DFT results

Formula, Case, Functional, Remark, log10 of the Eyring rate constant per bond (s⁻¹) at 80 °C and 1 M etchant
the aqueous cleavage of the Si-O bond of Si(OSiH3)F2-OSiH3 (a cluster model of SiO2) by NH2OH (by its O), "3 further explicit waters, etchant at 1 mol/L, associative path", r2SCAN-D4/SMD//B3LYP-D4, this method missed its lab check; the change with temperature is unreliable, 5.2